At the r²SCAN level, HfGa5Sm3O14 in P3, No. 143 (temperature: 300) shows a lattice thermal conductivity along c at 300 K by the Boltzmann equation in r2SCAN of 1.77 W/(m K).
According to r²SCAN, beta-MgH2 in Pa-3, No. 205 (temperature: 300) has a lattice thermal conductivity along c at 300 K by the Boltzmann equation in r2SCAN of 11.72 W/(m K).
At the r²SCAN+rVV10 level, TmOI in P4/nmm, No. 129 (temperature: 300) shows a lattice thermal conductivity along c at 300 K by the Boltzmann equation in r2SCAN of 0.66 W/(m K).
According to r²SCAN+rVV10, PtTmOS2Cl in P-3m1, No. 164 (temperature: 300) has a lattice thermal conductivity along c at 300 K by the Boltzmann equation in r2SCAN of 0.53 W/(m K).